Computed values

CsVCl6 in F-43m, (110) surface, 14.2 Å film / HISS / ionisation energy 8.6 eV
SnFBr in P21/m, free-standing 2D crystal, layer count 3 / HSEsol (remark: doubtful: the cells may differ in a second way, such as a distortion that only some of them made, so their differences needn't come from the stated change) / ionisation energy 6.1 eV
Sn3Se3S in P21/m, sheet, 2 layers / HISS / ionisation energy 5.2 eV
SrTcO3 in C2/m, (110) surface, 10.4 Å film / HISS / ionisation energy 4.8 eV
ScIn3AlN5 in Imm2, (100) facet, 6.9 Å slab / HSE / ionisation energy 5.4 eV
AlSiP3 in Pnma, (100) facet, 5.9 Å slab / r²SCAN (remark: doubtful: the cells may differ in a second way, such as a distortion that only some of them made, so their differences needn't come from the stated change) / ionisation energy 5.4 eV
BaSiF6 (barium hexafluorosilicate) in Fm-3m, (110) facet, 12.1 Å slab / r²SCAN / ionisation energy 7.9 eV
SnGe3 in C2, (100) facet, 4.2 Å thick hydrogen-passivated film / BEEF-vdW / ionisation energy 5.2 eV
beta-tellurium trioxide, (10-10) facet, 4.3 Å slab / HISS (remark: doubtful: the cells may differ in a second way, such as a distortion that only some of them made, so their differences needn't come from the stated change) / ionisation energy 11.1 eV
Ga5PAs4 in I-4m2, (100) surface, 7.9 Å film / SCAN+rVV10 / ionisation energy 5.2 eV
AgAuCl4 (silver tetrachloroaurate), Va_Cl (q = 0) center (1-fold site) in a sheet, periodic cell with 36 atoms / HSE / ionisation energy 7.6 eV
Ga3Al2As4Sb in Cm, (010) facet, 6.1 Å slab / HSE / ionisation energy 5.5 eV
BaMnP2S8 in P-3, (10-10) facet, 10.0 Å slab / HSE / ionisation energy 6.5 eV
Y2ScAlO6 in P21/c, (010) facet, 8.3 Å slab / HSE / ionisation energy 7.0 eV
K3OBr in P4/mbm, (100) surface, 10.9 Å film / SCAN+rVV10 / ionisation energy 1.7 eV
GeP (germanium phosphide) in R-3m, free-standing 2D crystal, layer count 3 / r²SCAN / ionisation energy 5.1 eV